Within ωB97X-D3(BJ), gaseous MoO2Cl(OiPr)⁺ (doublet, cation of: chloro(isopropoxo)dioxomolybdenum) (remark: the ion is at best metastable) is found to have a largest oxygen–molybdenum–oxygen bond angle of 108 deg.
Within DFT-HSE06, the nitrogen-on-oxygen substitutional defect in InGaZnO$_4$ (amorphous, low density, 5.24 g/cm³) (at an O site with original bond lengths of 1.81 and 1.86 Å (Ga–O) and 2.00 Å (Zn–O), E$_F$ at the CBM, relative to ½N$_2$ and ½O$_2$) (remark: a learned potential made the glass; not checked against measurements, and a related check on crystals missed; one site in one model) is found to have a defect formation energy, q = -1 of 4.40 eV.
Within r²SCAN+rVV10, isolated Bi atom on substrate-free single-layer h-BN with a 21.8° misorientation tilt boundary of pentagons and heptagons having homonuclear B-B bonds (landing site for approach from below) is found to have a Bi Bader charge of 0.09 e, a Hirshfeld spin moment of Bi of 2.55 μ_B, a net spin moment of 3 μ_B and a nearest-neighbour Bi–B distance of 3.05 Å.
the displacement of one H$_2$O from [Zn(H$_2$O)$_6$]²⁺(aq) by C$_2$H$_3$N$_4$⁻(aq) to form [Zn(C$_2$H$_3$N$_4$)(H$_2$O)$_5$]⁺(aq) (ligand, in any protonation state: 3-amino-1,2,4-triazole) was studied in PBE0-D3(BJ)/SMD//B3LYP-D4 with no outer waters (remark: the same calculation in ωB97M-V/SMD missed its lab check; the method's mean absolute error on like measurements is 8.8 log units), where its binding constant expressed as log10 K at 25 °C equals 10.1.
Within DFT-r2SCAN, a Ga atom (bonded to 4 O; 3.24 Å from the defect) at an O vacancy (charge +2; the missing O was bonded to 2 In and 2 Zn; nearest metals Zn at 2.3 Å, In at 2.4 Å, Zn at 2.5 Å, In at 2.6 Å and Zn at 3.0 Å) in a-InGaZnO (In:Ga:Zn = 5:1:6) (remark: such values missed their lab check; a learned potential made the glass) is found to have a ⁷¹Ga C_Q of 21.4 MHz and a quadrupole asymmetry parameter η of 0.65.
Within r²SCAN+rVV10, the band of the bend of OH bonded to two Al and Mo (mixed with the bend of OH bonded to two Al; the 4th highest in wavenumber of 4 such; one mode per cell) at the reacting site after the step O-H* + MoOCl4 → O-MoOCl3* + HCl on α-Al$_2$O$_3$(0001) (hydroxylated, bridging OH: 15.3 nm⁻²) (cell area 1.4 nm²) (remark: not checked against measurements; the product may have lower forms; less sure, as it couples to atoms that were held) is found to have an IR intensity per cell from the dynamic dipole normal to the surface of 46 km/mol.
Within HSE06 ΔSCF on r²SCAN+rVV10 geometries, an O atom (bonded to H and P; donating an H bond to O; O-P 1.56 Å) of intact adsorbed BuPO3H2 on hydroxylated monoclinic HfO2(-111), with 2.3 terminal OH and 2.3 bridging OH per nm² (coverage 0.76 per nm²) (remark: not checked against measurements; at best metastable, as a reacted form is lower) is found to have a core-level O 1s binding-energy shift (relative to O bonded to H and P in gaseous BuPO3H2) of -1.60 eV.
Within LAK + Landauer transport, the hcp Ru(0001) / 4 atomic planes of bcc Ta(110) / CsCl-type NiAl(110) junction (stack listed bottom to top, 15:12:8 surface unit cells, maximum strain 2.5%, twist between close-packed rows of successive crystals 4° then 4°) (remark: the same calculation in r2SCAN missed its lab check on sharp joins of pure metals; an idealized interface) is found to have an area-normalized resistance of 2.20 fΩ m², a R̄ (incident from bottom Ru) of 80.4 %, a mean electron reflection probability for incidence from the upper NiAl of 67.3 % and a ballistic Landauer conductance per unit area of 0.3356 ×10¹⁵ S/m².
The reaction Si-N + H2O → Si-OH + H-N of one molecule with one Si-N bond in Si$_4$O$_5$N$_2$ (amorphous) (single representative site, d(Si–N) = 1.73 Å, attacked Si coordination: 2 O + 2 N, leaving N coordination: 3 Si, ∠Si–N–Si = 107° and 129° to the breaking bond) was studied in PBE0-D3(BJ) on r²SCAN+rVV10 geometries (remark: barely checked against measurements; a learned potential made the glass; probably about 0.2 eV too low, to judge by coupled cluster on molecules; the attacked bond doesn't fully break), where its saddle-point energy (isolated molecule + pristine glass taken as zero) equals 1.33 eV.
N on O's site next to interstitial Na in α-quartz SiO2 in P3221 (charge +1, C1 symmetry, local vibrational mode: the 2nd highest of 2, an asymmetric Si-N-Si stretch, in a phonon gap) was studied in DFT-r2SCAN, where its fractional contribution of the defect's nitrogen atom to the kinetic energy of the mode equals 0.34, its fractional contribution of a nearby oxygen atom to the kinetic energy of the mode (greater of 2 such contributions) equals 0.25, its squared amplitude of the normalized mass-weighted eigenvector on a nearby O atom (smaller value of 2 such atoms) equals 0.12, its fractional contribution to the mode kinetic energy from a Si neighbour 1.72 Å away from the N of the defect equals 0.08, its fractional contribution to the mode kinetic energy from a Si neighbour 1.73 Å away from the N of the defect equals 0.05 and its angle between the c axis and the displacement of the defect N atom equals 56 deg.
scission of surface-bound CCHCHCO into surface-bound CHCHC and CO on Rh(211) was studied in harmonic transition-state theory on r²SCAN+rVV10//rev-vdW-DF2 (remark: the same calculation in rev-vdW-DF2 missed its lab check on barriers; the slab's lower magnetic state isn't used), where its log10 of the forward rate coefficient in s⁻¹ at 200 °C equals 11.5, its log10 of the forward rate coefficient in s⁻¹ at 300 °C equals 11.9, its log10 of the forward rate coefficient in s⁻¹ at 400 °C equals 12.2 and its common logarithm of the rate constant of the back reaction in s⁻¹ per site, at 300 °C and unit coverages equals 1.0.
Within DFT-PBEsol, (Si, Sn) co-doped monoclinic ZrO$_2$ (P21/c) with 6.25% Si and 6.25% Sn on the cation sites (cell and ions relaxed to zero stress, single Zr$_{28}$Si$_2$Sn$_2$O$_{64}$ SQS cell) (remark: not checked against measurements; a more distorted form of the stress-free monoclinic phase is lower) is found to have a shortest lattice parameter of the pseudocubic cell of 5.102 Å, an intermediate-length cell edge in the pseudocubic setting of 5.127 Å and a maximum pseudocubic lattice parameter of 5.355 Å.
Within rev-vdW-DF2, TiH(NH$_2$)Cl(a) → TiHCl(a) + NH$_2$(a), TiN(100), N/Ti termination (remark: this method puts whole depositions too far uphill) is found to have a reaction energy at infinite separation of the adsorbed species of 1.48 eV.
Within harmonic transition-state theory on rev-vdW-DF2, the reaction RuF* → Ru* + F* on Ru(0001) precovered with 7.9 SiF per nm² (surface cell area 1.02 nm²) (remark: this method missed its lab check on clean surfaces' barriers; the layer has a lower arrangement that the search missed; the barrier may be too high, as the path starts above the reactants' lowest state; counts from the reactant's rearranged layer; the top may be too high, as its layer is in a higher form than the reactant's; the search may have missed a lower arrangement of the layer; a lower path, on which other bonds change too, may exist) is found to have a common logarithm of the rate constant of the back reaction in s⁻¹ per site, at 300 °C and unit coverages of -3.5.
Mg_Au at the unstable stacking fault along the 1/6[11$\bar{2}$] slip path on (111) in gold in #225 was studied in PBEsol on r²SCAN geometries (remark: not checked against measurements), where its segregation energy at the site closest to the fault plane (negative = bound) equals 0.022 eV and its minimum segregation energy among sites near the fault, negative if attractive equals -0.017 eV.
Within scalar-relativistic LDA, an isolated pair of neutral Na and Fe atoms (lowest electronic state found, relative to the separate atoms) (remark: not checked against measurements) is found to have an interaction energy ΔE$_{int}$ at 1 Å of 48.66 eV, an interaction energy ΔE$_{int}$ at 1.1 Å of 30.28 eV, an interaction energy ΔE$_{int}$ at 1.2 Å of 18.76 eV, an interaction energy ΔE$_{int}$ at 1.3 Å of 11.89 eV, an interaction energy ΔE$_{int}$ at 1.4 Å of 7.647 eV and an interaction energy ΔE$_{int}$ at 1.5 Å of 4.706 eV.